- clean (110) surface of tungsten, reaction HfCp(NMe2)3 → Hf(C5H5)(NMe2)2* + NMe2* (HfCp(NMe2)3 = (cyclopentadienyl)tris(dimethylamido)hafnium) at a full inhibitor layer of ethanol (bound by EtOH → C2H5O* + ½ H2; 6.7 per nm²), less one molecule per cell,, in-plane cell area 1.48 nm²: r²SCAN+rVV10 (remark: an unconfirmed saddle; the reference layer relaxed to a lower form) r‡(Hf–N) for the reacting atoms 3.25 Å, r‡(N–W) for the reacting atoms 2.22 Å
- dried amorphous SiO2 surface exposing strained Si sites (free OH density 1.4 nm⁻²), Si3H8 adsorbed, in-plane cell area 1.45 nm²: r²SCAN+rVV10 (remark: one patch of a glass that a learned potential made; the slab has a lower form) difference in cell dipole moment, after minus before adsorption (positive if its positive end points outward) -0.03 e Å, zero-point vibrational energy correction to E_ads 0.05 eV, harmonic ΔS of adsorption at 250 °C and 1 bar -171 J/(mol K)
- amorphous Si3N4 surface with 4.3 NH2 and 4.3 NH groups per nm² after MoCl5 reacts with N-H* to form N-MoCl4* and release HCl, reaction MoCl4* + H2 → MoHCl3* + HCl, in-plane cell area 1.16 nm²: optB88-vdW//r²SCAN+rVV10 (remark: not checked against measurements; its edge-sharing tetrahedra may be unusually reactive; one patch of a glass that a learned potential made; the adsorbed by-product has given its proton to another atom; the precursor's own reaction is doubtful; the slab has a lower form) energy of the adsorbed products relative to the separated reactants 0.65 eV, byproduct desorption energy, E_des 0.42 eV
- a-In–Ga–Zn–O with cation ratio In:Ga:Zn = 1:1:2, O atom (bonded to 1 In and 3 Zn; 3.79 Å from the defect) at an O vacancy (charge 0; the missing O was bonded to 1 In and 2 Zn; nearest metals In at 1.8 Å, Zn at 1.8 Å, Zn at 2.2 Å, Zn at 2.8 Å and In at 3.4 Å): HSE06 on r²SCAN geometries (remark: such values missed their lab check; a learned potential made the glass) ¹⁷O NMR quadrupolar coupling parameter C_Q -2.98 MHz
- an adlayer of CH3C on Co/Si-terminated CoSi2(110), 1.21 nm² cell: RPBE//rev-vdW-DF2 (remark: not checked against measurements; the surface itself rearranges; lies above a mixture of thinner and denser layers in rev-vdW-DF2) mean reaction energy per adsorbate for forming the adlayer from CH4(g) and H2(g), at 9.1 nm⁻² 2.94 eV
- reaction Mo(N(CH3)2)4* → Mo(CH3NCH2)(N(CH3)2)3* + H* on Mo(110) precovered with 3.4 C2H5 per nm², slab cell with a surface area of 1.75 nm²: optB88-vdW//rev-vdW-DF2 (remark: the same calculation in rev-vdW-DF2 missed its lab check on clean surfaces' barriers) Ea from the adsorbed reactant 0.56 eV, energy of the activated complex relative to the reactant in the gas phase -2.07 eV, ΔETS relative to the clean surface (gas-phase reference for both) 1.46 eV
- a-In–Ga–Zn–O with cation ratio In:Ga:Zn = 4:2:3, O atom (bonded to 3 In and 1 Ga; 2.54 Å from the defect) at an O vacancy holding one H (charge +1; as H on metal; the missing O was bonded to 3 In; nearest metals In at 2.1 Å, In at 2.2 Å, In at 2.4 Å, In at 3.1 Å and In at 3.2 Å): HSE06 on r²SCAN geometries (remark: such values missed their lab check; a learned potential made the glass) ¹⁷O NMR quadrupolar coupling parameter C_Q -2.21 MHz
- perovskite-phase LaYbO3, Pnma (No. 62), unstressed, pseudo-cubic axes ordered a ≤ b ≤ c: r²SCAN+rVV10 (remark: not checked against measurements) mean octahedron–anion–octahedron bond angle 142.2 degrees, max(abs(α − 90°), abs(β − 90°), abs(γ − 90°)) 1.8 degrees
- SiCl4 adsorbed on monolayer WS2 (freestanding), non-dissociative adsorption, θ = 0.72 nm⁻²: RPA@PBEsol//r²SCAN+rVV10 (remark: not checked against measurements) E_slab+ads − E_slab − E_ads,free -0.34 eV
- zinc-blende InP (F-43m), interstitial Ru: hybrid DFT (HSE06) closest ruthenium–phosphorus distance, charge state +2 2.45 Å, closest ruthenium–phosphorus distance, charge state +1 2.33 Å, closest ruthenium–phosphorus distance, charge state 0 2.37 Å
- TiN(001)/amorphous HfO2/TiN(001), O atom (bonded to 3 Hf at 2.01 to 2.27 Å; 1.7 Å from the defect's centre; 3.5 Å into the amorphous HfO2 from the electrode's outer plane) at an O vacancy (2.0 Å into the amorphous HfO2 from the electrode's outer plane) in a stack: PBEsol ΔSCF on r²SCAN geometries (remark: atoms' shifts narrowly missed their lab check; one small model of the interface; the stack has a lower, rebuilt form; the shift's zero is unsure by a few tenths of an eV) ΔEB(O 1s) relative to the mean EB 3 to 5.5 Å from the metal in amorphous HfO2 without the defect 0.06 eV, initial-state part of the O 1s XPS chemical shift, measured from the mean line position 3–5.5 Å away from the metal in amorphous HfO2 with the defect absent 0.18 eV, final-state (screening) contribution to the O 1s binding-energy shift with respect to the mean peak position 3–5.5 Å from the metal in amorphous HfO2 without the defect -0.12 eV
- N occupying the oxygen site in a-In2O3, O site with O–In bonds of 2.04, 2.05 and 2.10 Å before defect formation, εF at the CBM, μ = ½E(N2) and ½E(O2): DFT (r2SCAN) (remark: a learned potential made the glass; not checked against measurements, and a related check on crystals missed; a single hole may be bound too weakly; one site in one model; may include the glass's own relaxation) formation energy in charge state 0 4.53 eV
- gas-phase ion-pair formation e⁻ + O2 → O⁺ + O⁻ + e⁻, parent molecule: oxygen: CCSD(T)//ωB97X-D3(BJ) (remark: not checked against measurements) Eth (thermochemical, 0 K) 17.11 eV
- Al* + TiI4* → AlI* + TiI3* on Al-terminated Al3Ti(110): r²SCAN+rVV10//rev-vdW-DF2 (remark: this method puts whole depositions too far uphill; may include the slab's own magnetism) reaction energy at infinite separation of the adsorbed species -0.25 eV
- the gas-phase dissociative ionization e⁻ + SiF(NHMe) → SiF + NHMe⁺ (rearranged) + 2 e⁻: ωB97M-V//ωB97X-D3(BJ) (remark: not checked against measurements) Eth (thermochemical, 0 K) 10.38 eV
- gaseous LuCl, name: lutetium monochloride: B2GP-PLYP-D3(BJ)//ωB97X-D3(BJ) (remark: not checked against measurements; includes a large, rough spin-orbit shift) vertical electron affinity 0.20 eV